First-principles data

When the band of the bend of CH bonded to two C and Hf (the 5th highest in wavenumber of 7 such; one mode per cell) at the reacting site after the step O-H* + Hf(MeCp)2Me(OMe) → O-Hf(MeCp)Me(OMe)* + MeCpH on low-cristobalite SiO$_{2}$(101) (single-silanol coverage: 4.9 nm⁻²) (1.6 nm² cell) is calculated with r2SCAN+rVV10 (remark: not checked against measurements; the product may have lower forms), the infrared intensity (per cell, field normal to the surface) is 5.8 km/mol. When the band of the Ge-C stretch of CH3 bonded to Ge (mixed with the twist of GeH2 bonded to C and Si; 2 modes per cell) at the reacting site after the step GeH3CH3(g) → GeH2CH3* + H* (at the two atoms of one dimer (bare Si and bare Si)) on silicon (001) (clean, 2x1 reconstruction) (2.4 nm² cell) is calculated with r2SCAN+rVV10 (remark: not checked against measurements; the product may have lower forms), the infrared intensity (per cell, field normal to the surface) is 8.6 km/mol.